Crystal  Symmetry  Case  Theory  Remark  Result
yttrium nitride Y5N  R-3m, #166  oxygen replacing nitrogen (O(N)), site fraction 1/4  r2SCAN meta-GGA  -  substitution energy E_sub -2.33 eV
Ni-Au-Cu-Sn compound Ni6AuCu2Sn3  I4/mmm, #139  neutral hydrogen interstitial (H(i)), pure-element reservoirs, 24-atom supercell  DFT (PBEsol)  -  formation energy E_f 0.33 eV
Sc-Ru-Zn compound Sc2RuZn4  P4/nmm, #129  (100) facet, 6.7 Å thick layer  DFT (PBEsol)  -  DOS within ~0.2 eV of E_F 0.477 states/eV per atom
TaTi3Mn8Al4  Pm-3m  -  DFT (PBEsol)  -  E_f -0.33 eV atom⁻¹
Sr-Mg-Pd compound SrMgPd  Pnma, #62  (100) facet, 15.0 Å thick layer  HSE06 hybrid DFT  doubtful: it includes the strain energy of another functional's geometry  E_surf 0.81 J m⁻²
Sr-Ca-Au-Sn compound SrCaAu2Sn2  P-3m1, #164  barium replacing strontium (Ba(Sr)), site fraction 1/6  optB88-vdW  doubtful: it includes the strain energy of another functional's geometry  substitution energy E_sub 0.01 eV
scandium rhodium silicide ScRhSi3  Cmmm, #65  (100) facet, 5.9 Å thick layer  r2SCAN meta-GGA  -  average nearest-neighbor distance 2.422 Å; slab thickness between the outermost nuclei 4.081 Å; minimum distance between any two atoms 2.274 Å
titanium iridium germanide Ti6IrGe2  P-62m, #189  neutral oxygen interstitial (O(i)), pure-element reservoirs, 27-atom supercell  HSE06 hybrid DFT  doubtful: it includes the strain energy of another functional's geometry  formation energy E_f -3.70 eV